DFT results

cubic ordered Ge$_{0.5}$Si$_{0.5}$O$_{2}$ [F$\bar{4}$3m] was studied in PBE0, where its computed minimum direct energy gap equals 6.726 eV.
Within DFT (PBE), rhombohedral Ga$_{2}$Zn$_{2}$CdO$_{6}$ [R3m] is found to have a computed minimum direct energy gap of 0.320 eV.
tetragonal Ru$_{2}$NbTi [P4/mmm] was studied in r2SCAN meta-GGA, where its density of states N(E) averaged over approximately E$_{F}$ ± 0.2 eV equals 0.695 states/eV per atom and its average v$_{F}$ equals 3.676 10⁵ m/s.
rutile NiF2 [P42/mnm] was studied in r2SCANh, where its computed E$_{g}$ equals 5.0 eV. Experiment gives NiF2 (P42/mnm) a band gap of 9.0 eV.
delta-GaSe [P63mc] was studied in DFT-LDA (remark: doubtful: it includes the strain energy of another functional's geometry), where its E − E(P$\bar{6}$m2) equals 0.21 meV/atom.
Within SevenNet-0 (machine-learned potential), CuInAl [F-43m] (remark: without LO-TO splitting) is found to have a highest phonon wavenumber at q = 0 (without LO–TO splitting) of 191 cm-1.
Within PBEsol+D3(BJ), rhombohedral ordered AlAs$_{0.5}$Sb$_{0.5}$ [R3m] (+2.4% shear, axes [0001] and [1$\bar{1}$00]) is found to have a computed E$_{g}$ of 0.6 eV.
tetragonal ordered Sn$_{0.1}$Si$_{0.4}$Ge$_{0.5}$ [I$\bar{4}$] was studied in DFT-LDA, where its B$_{0}$ equals 79 GPa.
Within DFT (PBEsol), trigonal GeSi$_{2}$ [P3m1] (-3% axial strain in the [0001] direction) (remark: without LO-TO splitting) is found to have a highest phonon wavenumber at q = 0 (without LO–TO splitting) of 496 cm-1.
Within DFT (PBEsol), orthorhombic ordered Si$_{0.5}$Sn$_{0.5}$O$_{2}$ [Cmmm] is found to have an electron band mass of 0.27 m₀.
Within PBEsol0, rutile zinc fluoride (+0.75% shear, axes [001] and [100]) is found to have a computed E$_{g}$ of 6.6 eV. Experiment gives unstrained ZnF2 (P42/mnm) a band gap of 7.0 eV.
Within DFT-LDA, hexagonal ordered In$_{0.5}$Ga$_{0.5}$Se [P$\bar{6}$m2] (remark: doubtful: it includes the strain energy of another functional's geometry) is found to have an enthalpy of formation of -0.5 eV atom⁻¹.
Within DFT (PBEsol), cubic BiRuY [F$\bar{4}$3m] is found to have a density of states N(E) averaged over approximately E$_{F}$ ± 0.2 eV of 1.276 states/eV per atom, an average v$_{F}$ of 3.267 10⁵ m/s, a Voigt–Reuss–Hill shear modulus of 36.50 GPa, a Young's modulus E in the Hill approximation of 97.71 GPa, a C11 of 167.2 GPa and a C12 of 67.73 GPa.
Within PBEsol+D3, hexagonal Cd$_{6}$Au$_{4}$Rb [P$\bar{6}$m2] is found to have a density of states N(E) averaged over approximately E$_{F}$ ± 0.4 eV of 0.364 states/eV per atom.
Within DFT (PBEsol), trigonal Li$_{2}$BaS$_{2}$ [P$\bar{3}$m1] is found to have a V/N of 22 A^3/atom.
Within Tersoff (force field), monoclinic ordered Ge$_{0.125}$Si$_{0.875}$ [Cm] (at 2 GPa) is found to have a V/N of 20 A^3/atom.